Calculated properties

We ran HSE06 ΔSCF on r2SCAN geometries on an In atom (with a share of the trapped electrons; neighbours O at 2.17, 2.29, 2.31 and 2.34 Å; nearest metal Ga at 2.60 Å; 3.25 Å from the defect) at interstitial H (charge -1; as a hydroxyl; nearest metals Ga at 2.4 Å, Ga at 2.5 Å, Ga at 2.6 Å, Ga at 2.6 Å and In at 2.8 Å) in amorphous In-Ga oxide (In:Ga = 1:2) (remark: not checked against measurements; a learned potential made the glass; metals trap two of the electrons, and in HSE06 such forms are almost never as stable as charge +1; includes a lasting rearrangement of the glass; without the cell's charged background, about 0.2 eV higher per unit of positive charge) and found that its In 3d core-level shift (CLS) from the mean In binding energy in the pristine film is -0.28 eV.

We ran PBEsol ΔSCF on HSE06 geometries on an In atom (bonded to 5 O at 2.07 to 2.46 Å and 1 S at 2.68 Å; bonded to the added S; 0.9 Å into the amorphous HfO2 from the interface) at an O vacancy with added S (charge +6; 2.2 Å into the amorphous HfO2 from the interface) in a stack of amorphous HfO2/amorphous In2O3 heterostructure (remark: atoms' shifts narrowly missed their lab check; one small model of the interface; includes a wider rearrangement of the stack) and found that its defect-induced shift in the In 3d binding energy of the same atom is 0.95 eV, its initial-state contribution to the In 3d core-level shift relative to the same atom without the defect is 1.04 eV and its final-state (screening) contribution to the In 3d binding energy shift relative to the same atom in the defect-free structure is -0.09 eV.

We ran r2SCAN ΔSCF on an In atom (neighbours O at 2.00, 2.05, 2.09 and 2.13 Å; nearest metal Zn at 3.16 Å; 3.96 Å from the defect) at interstitial H (charge +1; as a hydroxyl; nearest metals In at 2.6 Å, In at 2.7 Å, In at 2.8 Å, In at 2.9 Å and In at 3.1 Å) in amorphous In-Zn-O with In:Zn = 5:1 (remark: not checked against measurements; a learned potential made the glass; without the cell's charged background, about 0.2 eV higher per unit of positive charge) and found that its In 3d core-level shift (CLS) from the mean In binding energy in the pristine film is 0.14 eV.

When an In atom (neighbours O at 2.12, 2.18, 2.21, 2.25 and 2.26 Å; H at 1.95 Å; nearest metal In at 3.10 Å; 1.95 Å from the defect) at an O vacancy holding one H (charge +1; as H on metal; the missing O was bonded to 4 In; nearest metals In at 2.0 Å, In at 2.0 Å, In at 2.3 Å, In at 3.6 Å and In at 3.6 Å) in amorphous In-Ga-Zn oxide (In:Ga:Zn = 5:1:3) is calculated with LAK ΔSCF on r2SCAN geometries (remark: not checked against measurements; a learned potential made the glass; without the cell's charged background, about 0.2 eV higher per unit of positive charge), the In 3d core-level shift (CLS) from the mean In binding energy in the pristine film is 0.24 eV.

When a random atom in amorphous In-Zn-O with In:Zn = 1:5 (free of defects) is calculated with HSE06 ΔSCF on r2SCAN geometries (remark: not checked against measurements; a learned potential made the glass), the avg. ΔBE(In 3d) (12 sites, vs. mean In BE of the defect-free film) is -0.19 eV, the In 3d BE shift vs. the defect-free film's In mean (lowest of 12 sites) is -0.58 eV, the shift in In 3d core-electron binding energy (ΔCEBE) from the In average of the film without defects, maximum of 12 sites is 0.39 eV, the dispersion (1 s.d.) of indium 3d core-level shifts among 12 sites is 0.29 eV, the In 3d XPS binding-energy shift from the element's average in the defect-free film (mean over the 4 sites 5-fold coordinated by O) is -0.23 eV and the In 3d XPS binding-energy shift from the element's average in the defect-free film (mean over the 6 sites 6-fold coordinated by O) is -0.32 eV.

We ran r2SCAN ΔSCF on an In atom (neighbours O at 2.08, 2.10, 2.12, 2.14 and 2.35 Å; nearest metal Zn at 3.00 Å; 2.36 Å from the defect) at an O vacancy (charge +2; the missing O was bonded to 2 In and 2 Zn; nearest metals In at 2.4 Å, Zn at 2.5 Å, Zn at 2.7 Å, In at 2.8 Å and Zn at 2.9 Å) in amorphous In-Zn-O with In:Zn = 1:2 (remark: not checked against measurements; a learned potential made the glass; includes a lasting rearrangement of the glass; without the cell's charged background, about 0.2 eV higher per unit of positive charge) and found that its In 3d core-level shift (CLS) from the mean In binding energy in the pristine film is 0.47 eV.

We ran r2SCAN ΔSCF on an In atom (with a share of the trapped electrons; neighbours O at 2.25, 2.27, 2.31, 2.36 and 2.41 Å; nearest metal Zn at 3.03 Å; 1.91 Å from the defect) at an O vacancy (charge 0; the missing O was bonded to 3 In; nearest metals In at 1.9 Å, In at 2.0 Å, In at 2.6 Å, Ga at 2.7 Å and Ga at 3.2 Å) in amorphous InGaZnO_x (In/Ga/Zn molar ratio 2/1/3) (remark: not checked against measurements; a learned potential made the glass) and found that its In 3d core-level shift (CLS) from the mean In binding energy in the pristine film is -0.37 eV.

When an In atom (neighbours O at 2.12, 2.18, 2.21 and 2.31 Å; H at 1.74 Å; nearest metal Ga at 3.02 Å; 1.74 Å from the defect) at an O vacancy with one H 2.1 Å away (charge -1; as H on metal; the missing O was bonded to 2 In and 1 Ga; the metals nearest to the vacant site are Ga at 1.5 Å, In at 1.7 Å, In at 2.3 Å, Ga at 3.8 Å and In at 3.9 Å) in amorphous InGaZnO_x (In/Ga/Zn molar ratio 2/1/1) is calculated with LAK ΔSCF on r2SCAN geometries (remark: not checked against measurements; a learned potential made the glass; metals trap two of the electrons, and in HSE06 such forms are almost never as stable as charge +1; without the cell's charged background, about 0.2 eV higher per unit of positive charge), the In 3d core-level shift (CLS) from the mean In binding energy in the pristine film is 0.08 eV.

When an In atom (neighbours O at 2.10, 2.13, 2.14 and 2.34 Å; H at 1.77 Å; nearest metal Zn at 2.93 Å; 1.77 Å from the defect) at an O vacancy holding one H (charge -1; as H on metal; the missing O was bonded to 2 In, 1 Ga and 1 Zn; nearest metals Ga at 1.6 Å, In at 2.1 Å, In at 2.2 Å, Zn at 2.9 Å and Zn at 3.0 Å) in amorphous In-Ga-Zn oxide (In:Ga:Zn = 3:2:1) is calculated with r2SCAN ΔSCF (remark: not checked against measurements; a learned potential made the glass; it may ionize in a larger cell; metals trap two of the electrons, and in HSE06 such forms are almost never as stable as charge +1; without the cell's charged background, about 0.2 eV higher per unit of positive charge), the In 3d core-level shift (CLS) from the mean In binding energy in the pristine film is -0.37 eV.

We ran LAK ΔSCF on r2SCAN geometries on an In atom (with a share of the trapped electrons; neighbours O at 2.19, 2.21, 2.24, 2.30 and 2.42 Å; nearest metal In at 2.86 Å; 2.58 Å from the defect) at an O vacancy holding one H (charge -1; as H on metal; the missing O was bonded to 3 In; nearest metals In at 1.4 Å, In at 2.2 Å, In at 2.6 Å, In at 3.6 Å and Ga at 3.8 Å) in amorphous In-Ga-Zn oxide (In:Ga:Zn = 4:1:1) (remark: not checked against measurements; a learned potential made the glass; metals trap two of the electrons, and in HSE06 such forms are almost never as stable as charge +1; includes a lasting rearrangement of the glass; without the cell's charged background, about 0.2 eV higher per unit of positive charge) and found that its In 3d core-level shift (CLS) from the mean In binding energy in the pristine film is -0.25 eV.

We ran LAK ΔSCF on r2SCAN geometries on an In atom (with a share of the trapped electrons; neighbours O at 2.15, 2.15, 2.22, 2.23 and 2.50 Å; nearest metal In at 2.98 Å; 2.0 Å from the defect) at an O vacancy with one H 4.1 Å away (charge -1; as H on metal; the missing O was bonded to 2 Ga and 1 Zn; the metals nearest to the vacant site are In at 2.0 Å, In at 2.1 Å, In at 2.4 Å, Ga at 2.8 Å and Ga at 3.5 Å) in a-InGaZnO4 (remark: not checked against measurements; a learned potential made the glass; it may ionize in a larger cell; metals trap two of the electrons, and in HSE06 such forms are almost never as stable as charge +1; without the cell's charged background, about 0.2 eV higher per unit of positive charge) and found that its In 3d core-level shift (CLS) from the mean In binding energy in the pristine film is -0.48 eV.

When an In atom (with a share of the trapped electrons; neighbours O at 2.19, 2.24, 2.27, 2.58 and 2.64 Å; nearest metal In at 3.08 Å; 1.48 Å from the defect) at an O vacancy (charge 0; the missing O was bonded to 3 In and 1 Ga; nearest metals In at 1.5 Å, In at 2.4 Å, Ga at 2.5 Å, In at 2.6 Å and In at 2.8 Å) in amorphous In-Ga-O with In:Ga = 3:1 is calculated with r2SCAN ΔSCF (remark: not checked against measurements; a learned potential made the glass; it may ionize in a larger cell; includes a lasting rearrangement of the glass), the In 3d core-level shift (CLS) from the mean In binding energy in the pristine film is -0.60 eV.

When substitutional selenium on the phosphorus site next to substitutional carbon on the phosphorus site (SeP–CP) in ZB InP (charge 0, atom: In with 1 C at 2.20 Å, 2 P at 2.58 Å and 1 Se at 2.80 Å, 2.2 Å from the defect) is calculated with HSE06 ΔSCF on r2SCAN geometries (remark: such values missed their lab check, which had only other elements; one k-point can split like atoms by about 0.3 eV), the change in indium 3d binding energy from its perfect-crystal value is 0.04 eV.

We ran r2SCAN ΔSCF on an In atom (neighbours O at 2.11, 2.15, 2.16, 2.17, 2.18 and 2.32 Å; nearest metal In at 2.95 Å; 2.38 Å from the defect) at interstitial H (charge +1; as a hydroxyl; nearest metals In at 2.4 Å, In at 2.7 Å, In at 2.7 Å, In at 2.8 Å and In at 2.8 Å) in a-In2O3 (remark: not checked against measurements; a learned potential made the glass; without the cell's charged background, about 0.2 eV higher per unit of positive charge) and found that its In 3d core-level shift (CLS) from the mean In binding energy in the pristine film is -0.09 eV.

When an In atom (neighbours O at 2.01, 2.07, 2.13, 2.15 and 2.30 Å; nearest metal Ga at 3.03 Å; 2.38 Å from the defect) at an O vacancy (charge +2; the missing O was bonded to 3 In and 1 Ga; nearest metals In at 2.4 Å, In at 2.5 Å, Ga at 2.7 Å, In at 2.7 Å and Ga at 3.2 Å) in amorphous In-Ga-O with In:Ga = 1:1 is calculated with LAK ΔSCF on r2SCAN geometries (remark: not checked against measurements; a learned potential made the glass; the structure isn't a minimum in HSE06; without the cell's charged background, about 0.2 eV higher per unit of positive charge), the In 3d core-level shift (CLS) from the mean In binding energy in the pristine film is 0.18 eV.

We ran LAK ΔSCF on r2SCAN geometries on an In atom (neighbours O at 2.04, 2.16, 2.39 and 2.51 Å; H at 1.73 Å; nearest metal In at 3.19 Å; 1.73 Å from the defect) at an O vacancy holding one H (charge -1; as H on metal; the missing O was bonded to 2 In and 1 Ga; nearest metals In at 2.0 Å, Ga at 2.2 Å, In at 2.3 Å, In at 3.4 Å and Ga at 3.6 Å) in amorphous InGaZnO_x (In/Ga/Zn molar ratio 3/1/1) (remark: not checked against measurements; a learned potential made the glass; metals trap two of the electrons, and in HSE06 such forms are almost never as stable as charge +1; without the cell's charged background, about 0.2 eV higher per unit of positive charge) and found that its In 3d core-level shift (CLS) from the mean In binding energy in the pristine film is 0.24 eV.